First-principles data

According to optB86b-vdW, HfNiSi2 (Cmcm) (remark: doubtful: it includes the strain energy of another functional's geometry) has an energy of formation of -0.65 eV per atom.

According to DFT-PBEsol, U2RhMg8 (No. 123) has an energy of formation of 0.38 eV per atom.